Calculated properties

| compound | symmetry | case | functional | remark | result |
|---|---|---|---|---|---|
| a single Nb adatom at a close-packed step of Mo(110) | - | - | r2SCAN+rVV10 | this method missed its lab check on barriers; the slab's magnetism may be an artefact | hopping barrier on the upper terrace 0.473 eV; hopping barrier along the step's foot 0.573 eV; barrier for descending the step by a hop, from its upper edge 1.565 eV; Ehrlich-Schwoebel barrier by a hop (descent saddle less terrace saddle) 1.533 eV; barrier for descending the step by exchange, from its upper edge 0.717 eV; Ehrlich-Schwoebel barrier by exchange (descent saddle less terrace saddle) 0.684 eV |
| gaseous V(SiH3)Cl3 | - | name: trichloro(silyl)vanadium | G0W0@ωB97X-D3(BJ)//ωB97X-D3(BJ) | not checked against measurements | binding energy of occupied level 13 (counted from the highest, with levels of like energy grouped) 13.3 eV; binding energy of occupied level 14 (counted from the highest, with levels of like energy grouped) 13.4 eV; binding energy of occupied level 15 (counted from the highest, with levels of like energy grouped) 14.1 eV; binding energy of occupied level 16 (counted from the highest, with levels of like energy grouped) 14.1 eV; binding energy of occupied level 17 (counted from the highest, with levels of like energy grouped) 18.2 eV; binding energy of occupied level 18 (counted from the highest, with levels of like energy grouped) 24.8 eV |
| Ir_2 cluster on the bare TiSi2(001) surface of the C54 phase | - | lowest-energy configuration found, surface reaction allowed | GGA-PBEsol | the same calculation in r2SCAN+rVV10 missed its lab check; may include a change of the surface itself; it reacts with the surface, and a lower structure may well be missing; the thin slab distorts; the surface is metastable, as it has a lower form | binding energy per atom against isolated adatoms (positive if bound) -0.03 eV |
| monoclinic HfO2 | P21/c | Al on Hf's site next to Al on Hf's site, charge -1, spin 1/2, about C1 symmetry, nucleus: Hf with 7 O at 2.02 to 2.32 Å, 2.18 Å from the atom with the most spin | HSE | this charge is never the stable one | net spin on the atom (in its Voronoi cell) -0.004 electrons; net d spin on the atom (in its PAW sphere) -0.006 electrons |